First-principles data

compound	system	functional	remark	ground-state q_Bader(In) [e]	final-state partial charge on In from Bader analysis, including the charge of the core hole [e]
pristine bixbyite-type In2O3(111)	surface In atom (bonded to 5 O, and to Cl of the adsorbate; 0.9 Å below the adsorbate-free surface's top heavy atom; one of 2 alike) beside reacted BCl3 (split into BCl2 (on O) and Cl (on In)), adsorbed at an areal density of 0.56/nm²	r2SCAN on r2SCAN+rVV10 geometries	other products may be lower	1.91	2.33